Calculated properties

compound; space group; functional; remark; result
LuAlO3 (LuAP); Imma; DFT (r2SCAN); -; "EFG tensor eigenvalue V_zz for Lu -19.6 ×10²¹ V/m²; EFG asymmetry parameter η at the Lu site 0.57; abs(C_Q) for Lu 1655 MHz; max. NQR freq. (Lu) 343 MHz; EFG tensor eigenvalue V_zz for Al 0.62 ×10²¹ V/m²; EFG asymmetry parameter η at the Al site 0.72"
NiCu; Pmmn; DFT (r2SCAN); -; formation energy from the elements 0.0 eV/atom
Ca3LaIn4; P4/mmm; DFT (r2SCAN); -; "optical absorption per unit volume of a small spherical particle in water between 400 and 700 nm 21 μm²/μm³; optical absorption per unit volume of a small spherical particle in water between 700 and 1350 nm 5.6 μm²/μm³"
RhAl4Ge; I41/amd; DFT (r2SCAN); metallic, and in good metals electrons carry most of the heat; "ratio of bulk modulus to shear modulus 1.94; speed of sound (longitudinal) 6.29 km s⁻¹; transverse elastic wave velocity v_t 3.48 km s⁻¹; average elastic wave velocity v_m 3.87 km s⁻¹; Debye temperature (Θ_D) 444 K; lower limit of lattice thermal conductivity 1.1 W/m-K"
Nb8Ir; Fmmm; DFT (r2SCAN); -; worst-axis resistivity scaling figure of merit ρ_0 × λ 9.17 ×10⁻¹⁶ Ω m²
Nb12Sn3Te; Pmmm; DFT (r2SCAN); -; "optical absorption per unit volume of a small spherical particle in water between 400 and 700 nm 10 μm²/μm³; optical absorption per unit volume of a small spherical particle in water between 700 and 1350 nm 3.8 μm²/μm³"
Sr6Si2NCl; Fm-3m; r2SCAN+rVV10; -; m_e* 0.17 m_e
Sc2V4Ga3N3; C2/c; DFT (r2SCAN); -; "EFG tensor eigenvalue V_zz for Sc 0.91 ×10²¹ V/m²; EFG asymmetry parameter η at the Sc site 0.06; abs(C_Q) for Sc 4.86 MHz; max. NQR freq. (Sc) 1.04 MHz"
UNH; R-3m; DFT (r2SCAN); -; "local magnetic moment on U 1.56 μ_B; local magnetic moment on N -0.12 μ_B"
Cs2PbMnBr6; P-3m1; r2SCAN+U+rVV10; -; paramagnetic Curie–Weiss temperature -6.3 K
RbNa2BN2; I4/mmm; r2SCAN shifted to the HSE06 gap; -; "RI (long-wavelength limit) 1.78; electronic dielectric constant 3.18; refractive index n (λ = 589 nm) 1.82; birefringence in the long-wavelength limit 0.178; birefringence (λ = 589 nm) 0.194; Abbe's number 28"
Ni2Cu2Zn3; Cmmm; DFT (r2SCAN); -; "nearest-neighbour Cu–Cu distance 2.38 Å; nearest-neighbour Cu–Zn distance 2.50 Å; nearest-neighbour Ni–Cu distance 2.53 Å; nearest-neighbour Ni–Zn distance 2.54 Å"
La4Ga3Sn; Pmm2; DFT (r2SCAN); -; calculated band gap 0.0 eV
In3VF6; Pnnm; r2SCAN+U; -; "elastic stiffness C44 17.5 GPa; elastic stiffness C55 1.8 GPa; elastic stiffness C66 16.7 GPa"
NbRhPd2; P4/mmm; DFT (r2SCAN); metallic, and in good metals electrons carry most of the heat; "ratio of bulk modulus to shear modulus 2.11; speed of sound (longitudinal) 5.81 km s⁻¹; transverse elastic wave velocity v_t 3.13 km s⁻¹; average elastic wave velocity v_m 3.50 km s⁻¹; Debye temperature (Θ_D) 422 K; lower limit of lattice thermal conductivity 1.1 W/m-K"
Y2Ru5GeB2; P4/mbm; DFT (r2SCAN); -; "nearest-neighbour Ru–B distance 2.24 Å; nearest-neighbour Ru–Ge distance 2.65 Å; nearest-neighbour Y–B distance 2.71 Å"